According to r²SCAN with HSE06 band edges, an O vacancy in rhombohedral ScInO3 (R-3, #148) (under the most favorable growth conditions for the defect) (remark: further charges may be stable) has a formation energy with Fermi level in mid gap of 1.24 eV.

According to r²SCAN+rVV10 with HSE06 band edges, W vacancy in 2H-WTe2 (P63/mmc) (in the growth that favours it most) has a formation energy with Fermi level in mid gap of 2.60 eV.

According to r²SCAN with HSE06 band edges, a substitutional Cl impurity at the O site in monoclinic LuY3O6 (C2, #5) (Wyckoff position 4c at (0.14, 0.38, 0.26), growth conditions giving the defect its lowest formation energy) (remark: further charges may be stable) has a formation energy with Fermi level in mid gap of 0.12 eV.

According to r²SCAN with HSE06 band edges, a Hg vacancy in monoclinic HgZnS2 (Cm, #8) (under growth conditions most conducive to the defect, on the 2a site at (0, 0, 0)) (remark: further charges may be stable) has a formation energy with Fermi level in mid gap of 1.49 eV.

At the r²SCAN with HSE06 band edges level, a Sb vacancy in half-Heusler niobium iron antimonide (under the most favorable growth conditions for the defect) shows a formation energy with Fermi level in mid gap of 5.62 eV.

According to r²SCAN+rVV10 with HSE06 band edges, Fe on Zn's site in Sr2ZnBiP (P21/m) (in the growth that favours it most) has a formation energy with Fermi level in mid gap of 0.94 eV.

At the r²SCAN with HSE06 band edges level, a substitutional Li impurity at the Zn site in monoclinic Zn2Si2SbAs3 (C2, #5) (under the most favorable growth conditions for the defect) shows a formation energy with Fermi level in mid gap of 0.54 eV.

At the r²SCAN with HSE06 band edges level, a substitutional N impurity at the O site in andalusite (Al2SiO5) (Wyckoff position 4g (0.42, 0.64, 0), chemical potential limit giving the lowest defect formation energy) (remark: further charges may be stable) shows a formation energy with Fermi level in mid gap of 1.86 eV.